Relaxed structures from a DFT study of an ordered monolayer of the phosphonic acid C18H39O3P (R-PO(OH)2 → RPO3H* + ½ H2, R = octadecyl) on bare TiN(100)

They can include metastable forms, forms that only their symmetry keeps from distorting, and reference structures, such as a clean host or a free molecule. Many lattices were held, and may come from another functional. Learned potentials proposed many of the starting structures, and made any amorphous part.

A slab (36 C, 76 H, 20 N, 6 O, 2 P and 20 Ti atoms), relaxed in rev-vdW-DF2 with the first 20 atoms held:
160
Lattice="5.7992 3.3138 0 -3.3138 5.7992 0 0 0 54" pbc="T T F"
N 0 0 1
Ti -0.414 2.071 1
N 1.657 2.485 1
Ti 3.728 2.9 1
N -0.828 4.142 1
Ti 1.243 4.556 1
N 3.314 4.971 1
Ti -1.243 6.213 1
N 0.828 6.628 1
Ti 2.9 7.042 1
Ti 0 0 3.112
N -0.414 2.071 3.112
Ti 1.657 2.485 3.112
N 3.728 2.9 3.112
Ti -0.828 4.142 3.112
N 1.243 4.557 3.112
Ti 3.314 4.971 3.112
N -1.243 6.213 3.112
Ti 0.828 6.628 3.112
N 2.9 7.042 3.112
Ti -0.388 2.064 5.223
Ti 3.722 2.875 5.235
Ti 1.214 4.562 5.237
N 3.312 4.971 5.239
Ti -1.245 6.215 5.238
Ti 2.907 7.069 5.223
N 1.66 2.49 5.262
N 5.794 3.317 5.261
N -0.831 4.139 5.262
N 0.83 6.625 5.26
Ti 3.316 4.968 7.217
N -0.426 2.051 7.297
N 3.712 2.916 7.332
N 1.25 4.574 7.339
N 2.911 7.029 7.298
Ti 1.642 2.486 7.379
Ti -0.837 4.14 7.389
Ti -3.303 5.8 7.397
N -1.241 6.213 7.351
Ti 0.83 6.639 7.368
O -0.8 3.854 9.409
O 2.423 8.979 9.413
O 1.479 2.621 9.464
O 1.026 6.81 9.458
P 0.407 3.429 10.247
H 2.8 2.874 10.299
H 1.059 5.528 10.266
P 1.563 8.036 10.252
O 3.645 3.016 10.858
O 1.111 4.695 10.869
H 3.136 6.636 11.208
H -0.802 1.712 11.347
C -0.11 2.5 11.689
C 2.508 7.426 11.653
H 1.56 1.14 11.924
H -2.601 4.914 11.963
H -0.693 3.208 12.303
C 1.026 1.9 12.526
H 0.8 6.352 12.495
H 1.773 2.673 12.779
C 1.707 6.869 12.845
H 2.93 5.104 12.953
H 5.387 3.96 13.539
H 1.363 7.702 13.484
C 2.563 5.884 13.647
C 0.459 1.276 13.802
H -1.427 5.455 13.937
H 3.461 6.407 14.031
H 0.055 2.08 14.449
H 0.969 4.65 14.433
C -1.855 6.239 14.595
C 1.85 5.203 14.814
H 3.155 3.48 14.861
H -0.999 6.868 14.906
H 1.453 5.965 15.514
H 2.423 8.311 15.497
C 2.776 4.245 15.568
C -2.491 5.579 15.819
H -1.139 3.894 15.905
H 3.668 4.802 15.913
H 1.251 2.964 16.425
H 0.432 0.565 16.497
C -1.545 4.663 16.592
C 2.127 3.548 16.765
H 0.173 7.662 16.83
H -0.671 5.244 16.943
H 2.708 6.713 17.426
C 3.089 2.631 17.523
H 1.727 4.312 17.461
H -0.876 2.272 17.846
C -2.212 3.971 17.781
H 3.968 3.217 17.856
H 1.575 1.353 18.399
C -1.271 3.039 18.542
H -2.612 4.738 18.474
C 2.454 1.939 18.731
H 0.501 6.055 18.796
H -0.388 3.611 18.887
H 2.058 2.707 19.425
H 2.992 5.086 19.392
C 0.102 6.822 19.489
C 3.874 5.661 19.736
H 5.216 3.965 19.792
H 0.98 7.407 19.825
H -1.421 5.551 20.357
H 3.48 6.428 20.433
C 4.826 4.733 20.49
H 0.806 4.434 20.75
C -0.539 6.129 20.693
H -0.09 1.994 20.827
H 3.298 3.466 21.355
C 0.416 5.202 21.447
H -0.931 6.897 21.39
C 4.182 4.041 21.691
H 2.207 8.141 21.744
H 1.299 5.778 21.783
H -1.113 3.937 22.313
C 5.137 3.114 22.441
H 3.793 4.809 22.389
C -0.228 4.511 22.649
H 1.111 2.81 22.702
H 0.226 0.374 22.769
H -0.615 5.279 23.348
H 0.292 7.662 23.321
C 0.725 3.58 23.4
C 1.184 8.23 23.649
H 1.612 4.153 23.733
H 2.504 6.515 23.703
H -0.804 2.32 24.276
H 4.12 3.205 24.348
C 2.133 7.294 24.398
H 1.4 1.173 24.648
C 0.085 2.89 24.606
H 3.028 7.859 24.72
C 1.042 1.956 25.347
H -0.294 3.66 25.308
H 0.591 6.062 25.282
H 1.945 2.521 25.648
C 1.486 6.625 25.61
H 2.797 4.904 25.684
H 5.311 4.055 26.281
H 1.112 7.408 26.3
C 2.421 5.686 26.373
C 0.427 1.289 26.577
H -1.604 5.35 26.567
H 3.315 6.246 26.709
H 0.866 4.46 27.24
H 0.095 2.068 27.291
C -1.928 6.129 27.284
C 1.759 5.017 27.579
H -1.011 6.677 27.567
H 3.076 3.28 27.667
C 2.7 4.077 28.331
H 1.385 5.798 28.268
H 2.354 8.219 28.269
C -2.531 5.467 28.522
H 3.577 4.62 28.721
H -1.823 4.764 28.989
H 2.197 3.591 29.183
H 0.509 0.422 29.279

A slab (36 C, 76 H, 20 N, 6 O, 2 P and 20 Ti atoms), relaxed in rev-vdW-DF2 with the first 20 atoms held:
160
Lattice="0 10.77 0 -4.1423 -0.8285 0 0 0 54" pbc="T T F"
Ti -2.071 -0.414 1
N 0 0 1
N -2.485 1.657 1
Ti -0.414 2.071 1
Ti -2.9 3.728 1
N -0.828 4.142 1
N -3.314 5.799 1
Ti -1.243 6.213 1
Ti -3.728 7.87 1
N -1.657 8.285 1
N -2.071 -0.414 3.112
Ti 0 0 3.112
Ti -2.485 1.657 3.112
N -0.414 2.071 3.112
N -2.9 3.728 3.112
Ti -0.828 4.142 3.112
Ti -3.314 5.799 3.112
N -1.243 6.214 3.112
N -3.728 7.87 3.112
Ti -1.657 8.285 3.112
N -2.489 1.651 5.244
Ti -0.415 2.043 5.222
Ti -2.901 3.73 5.22
N -0.829 4.141 5.231
Ti -1.243 6.238 5.218
Ti -2.071 10.345 5.245
N -3.312 5.804 5.254
Ti -3.73 7.876 5.255
N -1.657 8.289 5.271
N -0.002 10.761 5.275
Ti -0.829 4.143 7.218
Ti -2.5 1.669 7.338
N -0.442 2.09 7.304
N -2.901 3.725 7.327
N -1.214 6.194 7.29
N -2.069 10.349 7.327
Ti -0.011 0.008 7.415
Ti -3.302 5.774 7.373
N -3.734 7.872 7.355
Ti -1.651 8.274 7.392
O -4.118 -0.536 9.446
O -2.667 1.594 9.404
O -3.06 5.805 9.383
O -1.679 8.001 9.492
P -3.632 0.692 10.221
H -1.552 2.197 10.183
P -2.504 6.934 10.259
H -0.39 8.479 10.39
O -0.689 2.436 10.699
H -0.614 5.801 11.027
O -3.712 7.648 10.992
H -1.953 10.306 11.314
C -1.488 6.22 11.56
C -2.764 0.18 11.701
H -2.553 4.343 11.795
H -2.281 1.07 12.141
H -1.107 7.046 12.184
H -0.081 10.279 12.225
C -2.145 5.148 12.433
C -3.597 -0.58 12.737
H -0.304 4.102 12.843
H -2.993 5.586 12.987
H -1.919 8.915 13.152
H -0.13 0.944 13.266
C -1.133 4.553 13.418
C -2.698 9.451 13.726
H -2.166 2.689 13.759
H -0.688 5.371 14.019
H -3.945 7.71 13.956
C -1.72 3.505 14.36
H -2.154 10.179 14.358
C -3.428 8.44 14.607
H -3.995 1.659 14.755
H -2.556 3.949 14.934
H -1.682 7.222 14.961
H -0.076 9.775 15.192
C -0.696 2.912 15.33
H -1.741 1.049 15.627
C -2.487 7.7 15.552
H -3.653 5.891 15.762
H -0.258 3.724 15.944
C -1.272 1.836 16.248
H -1.979 8.433 16.209
C -3.167 6.641 16.417
H -3.563 -0.066 16.571
H -1.388 5.472 16.78
H -2.091 2.268 16.852
H -3.983 7.107 17
C -0.243 1.19 17.176
C -2.202 5.936 17.367
H -1.31 10.1 17.437
H -3.341 4.114 17.611
H -3.917 1.141 17.808
H -1.712 6.693 18.01
C -0.831 0.101 18.072
C -2.856 4.876 18.251
H -3.141 8.931 18.377
H -1.055 3.735 18.607
H -1.645 0.531 18.684
H -3.67 5.339 18.839
C -3.951 9.37 18.989
C -1.873 4.19 19.197
H -0.887 8.343 19.25
H -2.99 2.356 19.446
H -3.467 -0.632 19.622
H -1.391 4.955 19.836
C -0.411 9.116 19.885
C -2.51 3.122 20.085
H -2.724 7.177 20.212
H -0.701 1.99 20.436
H -1.228 9.554 20.488
H -3.327 3.576 20.675
C -3.54 7.619 20.814
C -1.519 2.442 21.028
H -0.483 6.597 21.08
H -2.63 0.604 21.281
H -3.062 8.392 21.447
H -1.04 3.21 21.666
C -0.006 7.371 21.712
C -2.15 1.373 21.918
H -2.321 5.434 22.048
H -0.337 0.246 22.269
H -0.824 7.813 22.312
H -2.968 1.825 22.509
C -3.139 5.876 22.646
C -1.156 0.697 22.86
H -0.076 4.851 22.913
H -2.247 9.618 23.12
H -2.663 6.651 23.278
H -0.678 1.468 23.496
C -3.748 4.801 23.545
C -1.782 10.397 23.755
H -1.916 3.704 23.893
H -0.428 6.072 24.138
H -4.099 8.471 24.126
H -2.61 0.074 24.335
C -2.74 4.143 24.486
C -0.786 9.742 24.71
H -3.804 2.28 24.753
H -1.861 7.884 24.981
H -2.273 4.922 25.119
H -0.325 10.524 25.344
C -3.345 3.065 25.385
C -1.398 8.669 25.61
H -1.504 1.994 25.737
H -0.03 4.33 25.975
H -3.71 6.752 25.963
H -2.223 9.11 26.198
C -2.332 2.42 26.331
H -3.367 0.52 26.628
C -0.386 8.025 26.558
H -1.445 6.143 26.896
H -1.878 3.207 26.962
C -2.922 1.332 27.227
H -4.06 7.987 27.172
C -0.983 6.96 27.476
H -2.15 0.884 27.874
H -3.717 1.734 27.878
H -0.21 6.513 28.123
H -1.765 7.383 28.128

A slab (36 C, 76 H, 20 N, 6 O, 2 P and 20 Ti atoms), relaxed in rev-vdW-DF2 with the first 20 atoms held:
160
Lattice="5.7992 3.3138 0 -3.3138 5.7992 0 0 0 54" pbc="T T F"
N 0 0 1
Ti -0.414 2.071 1
N 1.657 2.485 1
Ti 3.728 2.9 1
N -0.828 4.142 1
Ti 1.243 4.556 1
N 3.314 4.971 1
Ti -1.243 6.213 1
N 0.828 6.628 1
Ti 2.9 7.042 1
Ti 0 0 3.112
N -0.414 2.071 3.112
Ti 1.657 2.485 3.112
N 3.728 2.9 3.112
Ti -0.828 4.142 3.112
N 1.243 4.557 3.112
Ti 3.314 4.971 3.112
N -1.243 6.213 3.112
Ti 0.828 6.628 3.112
N 2.9 7.042 3.112
Ti -0.39 2.066 5.234
Ti 3.724 2.872 5.239
Ti 1.217 4.565 5.223
N 3.314 4.969 5.239
Ti -1.244 6.213 5.238
Ti 2.906 7.068 5.223
N 1.66 2.489 5.258
N 5.795 3.318 5.265
N -0.831 4.139 5.259
N 0.831 6.626 5.264
Ti 3.317 4.973 7.217
N -0.431 2.055 7.329
N 3.712 2.909 7.346
N 1.255 4.571 7.299
N 2.919 7.033 7.297
Ti 1.646 2.486 7.363
Ti -0.832 4.155 7.39
N -1.241 6.217 7.353
Ti 0.835 6.624 7.396
Ti 2.483 9.101 7.388
O 1.468 2.689 9.44
O -0.718 4.059 9.402
O 1.135 6.667 9.42
O 2.359 8.941 9.494
H 2.736 2.719 10.241
P 0.251 3.232 10.242
H -0.35 1.148 10.333
P 1.53 7.879 10.269
O -0.487 1.997 10.891
O 3.56 2.783 10.853
H 1.683 4.818 11.1
H 3.326 6.871 11.488
C 0.873 4.252 11.587
H 0.079 4.986 11.82
C 2.375 7.354 11.766
H 1.719 6.565 12.167
H 1.87 2.594 12.597
H -2.314 5.691 12.645
H 5.049 3.351 12.838
C 1.362 3.538 12.856
C 2.568 8.426 12.855
H -0.562 2.694 13.307
H 2.133 4.168 13.34
C 0.224 3.267 13.833
H -0.235 4.231 14.129
H 0.704 6.782 14.099
H 3.294 6.874 14.176
C 2.649 7.768 14.242
H 1.171 1.573 14.789
C 1.298 7.354 14.84
H -2.65 5.138 14.951
C 0.638 2.497 15.085
H 4.016 2.46 15.069
H 4.499 4.901 15.315
H 1.363 3.092 15.676
H 2.007 5.572 15.836
C -0.575 2.142 15.945
H -0.508 5.635 16.148
C 1.477 6.507 16.105
H -1.093 3.072 16.246
C 0.182 6.156 16.841
H 2.152 7.041 16.803
H 0.247 0.379 16.9
H -0.336 7.088 17.141
C -0.275 1.311 17.189
H 3.54 3.775 17.28
H 0.427 1.86 17.848
H 0.913 4.339 17.765
C 4.254 4.278 17.964
C 0.419 5.281 18.075
H -1.581 4.458 18.187
H 3.752 5.212 18.283
H 1.14 5.789 18.748
C -0.852 4.952 18.86
H 1.655 8.241 18.857
C 4.488 3.385 19.18
H -1.335 5.894 19.187
H 2.474 2.599 19.252
H -0.138 3.111 19.752
C 3.204 3.068 19.943
H 5.212 3.873 19.863
C -0.609 4.058 20.079
H 3.174 6.591 20.194
H 2.733 4.012 20.28
H 0.129 4.544 20.749
H 0.561 6.999 20.803
C -1.882 3.746 20.87
C 3.42 2.15 21.144
H 1.393 1.399 21.235
H -2.343 4.693 21.211
H 4.601 5.194 21.734
H 4.163 2.609 21.828
C 2.139 1.851 21.919
C 4.146 6.145 22.075
H 2.121 5.388 22.181
H 1.688 2.802 22.266
H -0.907 3.294 22.752
H -0.512 5.773 22.767
C 2.869 5.843 22.86
C -0.959 6.724 23.115
H -2.987 5.979 23.214
H 2.418 6.794 23.207
H 3.541 3.97 23.713
H -0.209 7.175 23.796
C 1.076 0.63 23.896
C 3.088 4.92 24.059
H 0.63 1.583 24.243
H 1.064 4.156 24.163
H -1.575 4.552 24.747
H 3.834 5.376 24.741
C 1.81 4.616 24.842
C -2.023 5.504 25.093
H 1.355 5.565 25.187
H 1.755 8.056 25.187
H 2.495 2.749 25.695
H -1.275 5.957 25.775
C 2.493 8.526 25.868
C 2.037 3.695 26.042
H 0.017 2.923 26.159
H 5.349 3.681 26.191
H 2.784 4.158 26.718
C 0.767 3.383 26.833
H 3.177 6.679 26.769
H 0.693 6.829 27.132
C 2.699 7.626 27.087
H 0.311 4.326 27.19
H 1.453 1.508 27.666
H -2.384 4.793 27.782
C 1.4 7.315 27.831
C 1.006 2.454 28.026
H 4.234 2.464 28.133
H 4.766 5.002 28.173
H 1.76 2.909 28.696
C -0.267 2.154 28.816
H 2.064 5.466 28.786
C 1.599 6.428 29.059
H -0.704 3.078 29.23
H 0.642 6.208 29.558
H -0.073 1.467 29.656
H 2.258 6.916 29.797

A slab (36 C, 76 H, 20 N, 6 O, 2 P and 20 Ti atoms), relaxed in rev-vdW-DF2 with the first 20 atoms held:
160
Lattice="0 10.77 0 -4.1423 -0.8285 0 0 0 54" pbc="T T F"
Ti -2.071 -0.414 1
N 0 0 1
N -2.485 1.657 1
Ti -0.414 2.071 1
Ti -2.9 3.728 1
N -0.828 4.142 1
N -3.314 5.799 1
Ti -1.243 6.213 1
Ti -3.728 7.87 1
N -1.657 8.285 1
N -2.071 -0.414 3.112
Ti 0 0 3.112
Ti -2.485 1.657 3.112
N -0.414 2.071 3.112
N -2.9 3.728 3.112
Ti -0.828 4.142 3.112
Ti -3.314 5.799 3.112
N -1.243 6.214 3.112
N -3.728 7.87 3.112
Ti -1.657 8.285 3.112
N -2.486 1.66 5.239
Ti -0.418 2.083 5.23
Ti -2.908 3.749 5.227
Ti -1.242 6.213 5.248
Ti -3.725 7.857 5.239
N -4.139 9.94 5.231
Ti -2.064 10.337 5.219
N -0.833 4.146 5.272
N -3.314 5.802 5.271
N -1.655 8.278 5.267
Ti -2.486 1.652 7.237
Ti -4.136 -0.82 7.305
N -2.061 -0.395 7.301
N -0.416 2.072 7.346
N -2.913 3.7 7.303
N -1.234 6.226 7.337
N -3.729 7.865 7.322
Ti -0.829 4.118 7.423
Ti -3.318 5.796 7.415
Ti -1.659 8.307 7.371
O -3.157 5.61 9.386
O -4.002 9.895 9.359
O -1.051 4.153 9.474
O -1.832 8.593 9.548
H -1.075 0.285 9.963
P -2 5.082 10.248
P -2.729 9.664 10.194
O -2.046 0.308 10.341
H -1.362 7.184 10.272
O -1.267 6.362 10.845
H -3.613 2.523 11.492
H -0.446 8.5 11.71
C -2.537 4.393 11.835
H -1.907 2.311 11.896
C -3.203 9.334 11.904
H -3.947 -0.644 12.115
C -2.799 2.917 12.126
H -3.439 4.986 12.065
H -2.953 7.21 12.157
C -3.731 7.969 12.33
H -1.751 4.75 12.527
H -2.315 9.599 12.504
C -3.153 2.809 13.619
H -0.085 1.753 13.656
H -1.214 7.022 13.739
H -4.057 3.421 13.815
C -4.12 7.975 13.809
H -2.494 0.777 13.997
H -0.804 9.524 13.98
C -3.384 1.409 14.185
H -2.343 3.292 14.205
H -3.676 5.9 14.199
C -0.379 7.429 14.342
H -3.271 8.359 14.406
C -3.682 1.443 15.688
H -0.598 0.386 15.798
H -1.918 5.612 15.788
C -0.763 7.446 15.82
H -0.434 2.902 15.863
H -1.628 8.122 15.972
H -3.013 -0.564 16.153
H -2.847 1.953 16.211
H -0.221 5.396 16.235
C -3.908 0.069 16.319
C -1.094 6.062 16.377
H -4.075 7.057 16.407
C -0.074 0.957 17.817
H -2.578 4.216 17.841
C -1.477 6.082 17.856
H -1.13 9.84 17.906
H -0.97 1.588 17.979
H -2.363 6.733 17.998
H -3.385 0.638 18.344
H -0.877 4.053 18.299
H -3.551 8.893 18.292
C -1.77 4.696 18.429
H -0.661 6.553 18.438
C -0.308 10.351 18.445
H -3.203 2.821 19.902
C -2.162 4.722 19.906
C -0.643 10.401 19.937
H -3.069 5.346 20.035
H -1.696 8.511 19.994
H -1.543 0.259 20.088
H -1.502 2.717 20.379
H -4.122 7.565 20.405
H -3.964 -0.689 20.483
C -2.416 3.333 20.492
H -1.364 5.224 20.487
C -0.883 9.02 20.55
H -3.809 1.431 21.966
C -2.825 3.362 21.965
C -1.239 9.058 22.037
H -3.751 3.961 22.078
H -2.283 7.162 22.073
H -2.145 9.679 22.181
H -2.113 1.382 22.466
H -0.569 7.051 22.499
C -3.046 1.971 22.562
H -2.048 3.892 22.551
C -1.478 7.672 22.638
H -0.428 9.567 22.597
H -0.259 0.869 24.036
C -3.477 2 24.029
H -0.281 3.399 24.122
H -2.867 5.792 24.147
C -1.846 7.702 24.122
H -2.76 8.313 24.26
H -2.711 0.048 24.56
C -3.663 0.609 24.637
H -2.726 2.56 24.62
H -1.155 5.703 24.589
C -2.073 6.312 24.72
H -1.046 8.219 24.689
C -4.115 0.641 26.097
H -0.84 10.254 26.124
H -0.938 2.011 26.17
H -3.44 4.413 26.232
C -2.453 6.341 26.201
H -3.379 6.936 26.329
C -0.124 0.082 26.723
H -3.39 1.232 26.69
H -1.729 4.357 26.679
H -3.298 9.487 26.661
C -2.657 4.95 26.804
H -1.666 6.875 26.77
C -0.593 0.118 28.179
H -1.565 0.645 28.233
H -1.441 8.877 28.229
H -4.01 3.019 28.335
C -3.045 4.977 28.285
H -3.979 5.557 28.404
H -4.026 -0.104 28.774
H -2.295 2.994 28.811
H -3.9 8.14 28.801
C -0.726 9.496 28.8
C -3.229 3.579 28.878
H -2.27 5.526 28.855
H -1.084 9.546 29.841
H -3.523 3.621 29.94

A slab (18 C, 38 H, 12 N, 3 O, 1 P and 12 Ti atoms), relaxed in rev-vdW-DF2 with the first 12 atoms held:
84
Lattice="-3.3138 5.7992 0 -4.1423 -0.8285 0 0 0 54" pbc="T T F"
Ti -2.071 -0.414 1
N 0 0 1
Ti -4.557 1.243 1
N -2.485 1.657 1
N -4.971 3.314 1
Ti -2.9 3.728 1
N -2.071 -0.414 3.112
Ti 0 0 3.112
N -4.557 1.243 3.112
Ti -2.485 1.657 3.112
Ti -4.971 3.314 3.112
N -2.9 3.728 3.112
Ti -2.072 -0.411 5.243
Ti -4.562 1.262 5.229
Ti -2.894 3.707 5.24
N -3.313 5.798 5.246
N -2.486 1.652 5.26
N -4.97 3.32 5.26
Ti -4.143 -0.826 7.241
N -4.567 1.226 7.313
N -2.891 3.747 7.339
N -2.07 -0.414 7.366
Ti -2.483 1.651 7.388
Ti -4.968 3.318 7.373
O -2.667 1.737 9.406
O -4.808 3.203 9.476
P -3.606 2.603 10.252
H -6.112 3.189 10.349
O -2.803 3.803 10.906
H -4.938 0.892 11.074
H -2.49 0.281 11.562
C -4.23 1.571 11.581
C -3.157 0.752 12.307
H -4.82 2.189 12.279
H -3.558 5.63 12.523
H -2.527 1.418 12.924
H -5.315 4.225 13.147
C -3.775 -0.347 13.171
H -4.464 0.102 13.911
H -3.044 3.595 13.915
C -6.047 4.597 13.888
C -2.511 4.242 14.638
H -5.468 5.227 14.591
H -4.849 2.22 14.713
H -3.285 4.61 15.34
H -2.621 1.571 15.435
C -5.628 2.584 15.409
H -5.098 3.237 16.13
H -4.438 0.195 16.238
C -2.094 2.226 16.155
H -2.874 2.593 16.849
C -1.07 1.401 16.933
H -2.228 -0.425 16.987
H -4.676 1.231 17.644
C -1.68 0.226 17.695
H -3.204 4.81 17.749
H -2.442 0.605 18.403
H -5.123 3.364 18.516
C -3.965 5.19 18.457
H -0.102 0.043 19.163
C -4.574 4.016 19.222
H -2.783 2.803 19.277
H -5.336 4.396 19.93
H -4.696 1.35 20.038
C -3.546 3.181 19.984
C -4.157 2.007 20.748
H -2.999 3.833 20.691
H -2.359 0.806 20.829
H -4.928 2.386 21.446
C -3.134 1.178 21.526
H -0.133 0.171 21.558
H -2.603 1.832 22.243
C -3.749 -0.002 22.278
H -5.26 4.605 22.381
H -4.529 0.371 22.968
H -3.056 3.975 23.062
C -6.048 4.97 23.067
H -2.22 -0.176 23.798
C -6.674 3.783 23.798
H -4.884 2.535 23.922
H -3.315 4.981 24.484
C -5.674 2.932 24.581
H -2.029 2.903 25.063
H -5.18 3.521 25.371

A slab (18 C, 38 H, 12 N, 3 O, 1 P and 12 Ti atoms), relaxed in rev-vdW-DF2 with the first 12 atoms held:
84
Lattice="-3.3138 5.7992 0 -4.1423 -0.8285 0 0 0 54" pbc="T T F"
Ti -2.071 -0.414 1
N 0 0 1
Ti -4.557 1.243 1
N -2.485 1.657 1
N -4.971 3.314 1
Ti -2.9 3.728 1
N -2.071 -0.414 3.112
Ti 0 0 3.112
N -4.557 1.243 3.112
Ti -2.485 1.657 3.112
Ti -4.971 3.314 3.112
N -2.9 3.728 3.112
Ti -2.076 -0.398 5.23
Ti -4.55 1.22 5.234
N -4.97 3.312 5.247
Ti -2.9 3.735 5.242
N -2.485 1.663 5.251
N -3.314 5.794 5.268
Ti -4.97 3.317 7.246
N -4.546 1.258 7.328
Ti -2.48 1.658 7.35
N -5.393 5.366 7.317
N -2.899 3.73 7.369
Ti -3.312 5.792 7.409
O -2.329 1.543 9.424
O -0.195 0.125 9.458
H -3.563 1.68 10.147
P -1.081 1.104 10.235
O -4.47 1.599 10.648
H -6.106 4.493 11.233
H -4.405 4.113 11.488
C -1.567 0.404 11.824
C -5.241 4.716 11.883
H -2.389 1.032 12.211
H -0.7 0.597 12.482
H -2.603 3.393 12.955
H -5.023 2.232 13.153
C -5.533 4.321 13.334
C -5.853 2.844 13.549
H -6.369 4.938 13.724
H -4.657 4.589 13.959
H -3.139 1.553 14.74
H -1.402 1.253 14.88
C -1.942 3.34 15.024
C -2.23 1.864 15.292
H -2.775 3.956 15.419
H -5.19 2.814 15.605
H -5.133 5.267 16.521
H -3.565 -0.283 16.611
C -2.39 1.535 16.776
C -2.602 0.047 17.05
H -3.232 2.118 17.201
H -1.485 1.876 17.316
H -5.252 3.445 18.212
H -2.853 4.464 18.424
C -2.561 -0.312 18.534
C -6.016 3.99 18.801
H -1.603 0.042 18.963
H -3.355 0.241 19.077
H -5.221 1.589 19.909
H -2.814 2.577 20.204
C -5.866 3.619 20.274
C -1.823 2.947 20.537
H -4.889 3.988 20.644
H -6.633 4.15 20.873
H -0.941 0.546 21.632
H -2.673 0.69 21.949
C -1.601 2.572 22.001
C -1.682 1.07 22.267
H -4.754 2.121 22.327
H -2.345 3.097 22.632
H -4.118 4.466 23.383
C -1.441 0.706 23.732
H -5.844 4.633 23.716
H -4.586 0.249 24.039
C -4.846 5.008 24.019
H -2.172 1.244 24.368
H -3.93 2.611 25.157
H -5.662 2.758 25.512
C -4.595 4.66 25.485
C -4.668 3.161 25.764
H -3.603 5.048 25.783
H -5.331 5.194 26.115
H -4.469 2.931 26.822

A slab (18 C, 38 H, 12 N, 3 O, 1 P and 12 Ti atoms), relaxed in rev-vdW-DF2 with the first 12 atoms held:
84
Lattice="-3.3138 5.7992 0 -4.1423 -0.8285 0 0 0 54" pbc="T T F"
Ti -2.071 -0.414 1
N 0 0 1
Ti -4.557 1.243 1
N -2.485 1.657 1
N -4.971 3.314 1
Ti -2.9 3.728 1
N -2.071 -0.414 3.112
Ti 0 0 3.112
N -4.557 1.243 3.112
Ti -2.485 1.657 3.112
Ti -4.971 3.314 3.112
N -2.9 3.728 3.112
Ti -2.073 -0.391 5.238
Ti -4.555 1.223 5.229
N -4.97 3.315 5.245
Ti -2.899 3.724 5.241
N -2.488 1.661 5.263
N -3.311 5.794 5.258
Ti -4.97 3.311 7.24
N -4.572 1.255 7.314
N -5.369 5.371 7.335
Ti -2.487 1.665 7.393
N -2.899 3.728 7.365
Ti -7.451 4.967 7.366
O -2.627 1.508 9.425
O -4.031 -0.667 9.462
P -3.131 0.321 10.252
H -4.381 5.45 10.296
O -5.235 5.291 10.847
H -5.048 1.201 11.249
H -3.454 3.027 11.552
C -4.055 0.958 11.658
C -3.441 2.21 12.297
H -4.182 0.14 12.388
H -2.385 2.024 12.538
H -4.501 4.722 13.075
H -5.234 2.451 13.511
C -4.153 2.662 13.58
H -2.9 4.428 13.762
C -3.969 4.155 13.861
H -3.785 2.065 14.436
H -1.72 0.804 14.683
C -4.473 4.588 15.237
H -4.201 -0.178 15.262
C -1.093 0.3 15.447
H -5.515 4.243 15.377
H -3.883 4.082 16.026
H -2.078 2.764 16.3
C -1.534 0.741 16.841
H -4.56 1.765 16.869
H -2.57 0.396 17.027
C -1.453 2.251 17.057
H -0.91 0.23 17.601
H -6.571 3.886 17.935
C -1.884 2.687 18.457
H -4.902 3.708 18.478
H -2.92 2.345 18.648
C -5.937 3.366 18.68
H -1.257 2.169 19.21
H -3.593 0.025 19.587
H -1.913 -0.152 20.097
C -6.346 3.795 20.088
C -2.943 -0.497 20.316
H -3.237 4.28 20.293
H -5.707 3.276 20.829
H -3.907 1.954 21.267
C -3.328 -0.079 21.734
H -2.215 1.778 21.737
H -4.356 -0.427 21.955
C -3.239 1.427 21.976
H -5.987 5.196 22.459
H -4.19 3.867 22.984
C -3.592 1.83 23.407
H -2.485 3.69 23.403
H -4.615 1.478 23.647
C -3.499 3.332 23.665
H -2.921 1.299 24.111
H -1.117 -0.031 24.703
C -3.815 3.716 25.111
H -6.864 4.776 25.15
H -4.824 3.346 25.372
C -3.734 5.221 25.36
H -3.115 3.187 25.786
H -3.983 5.48 26.402
